First-principles data

formula  space group  case  functional  remark  isotropic HFCC for lanthanum-139 [MHz]  anisotropic ¹³⁹La hyperfine coupling constant b (A∥ = a + 2b) [MHz]
hexagonal La$_{2}$O$_{3}$  #164  Ti at the La position (Ti$_{\mathrm{La}}$), charge +2, spin 1/2, about Cs symmetry, nucleus: La with 7 O at 2.31 to 2.69 Å, 2.67 Å from the atom with the most spin  DD-PBE0 on HSE06 geometries  the isotropic part lacks core polarization  -5.17  27.3